Computed values

| compound | space group | method | average DOS within approximately ±0.2 eV of the Fermi level [states/eV per atom] |
|---|---|---|---|
| LaRu2P2 | I4/mmm | HISS | 0.352 |